Simulation summary

Within r2SCAN, FeCo4Ga3 [R-3m] (-3% biaxial strain in the (0001) plane, other dimensions held) is found to have a net magnetic moment of 0.72 μB/atom. AsCs3O4 [Imm2] was studied in r2SCAN, where its formation energy equals -1.85 eV/atom. Experimentally, AsCs3O4 (phase not stated) has a formation enthalpy of -1668.5 kJ/mol, or -2.1616 eV/atom (298.15 K).